DFT results

Task: estimate the PBE+D3(BJ) result for ordered Mo0.5W0.5PI (P-6m2).
Answer: crystallographic density Dx 8.272 g/cm^3, mean distance to the closest neighbouring atom 2.616 Å, a-axis lattice constant 3.361 Å, lattice parameter c 12.22 Å and average nearest-neighbor distance at the 3-coordinate I site 2.791 Å

Task: estimate the PBEsol result for Sn2NiAu2Pd3 (Pmm2).
Answer: crystallographic density Dx 13.09 g/cm^3, mean distance to the closest neighbouring atom 2.781 Å, a-axis lattice constant 4.554 Å, unit cell dimension b 5.649 Å, lattice parameter c 4.975 Å and average nearest-neighbor distance at the 12-coordinate Ni site 2.819 Å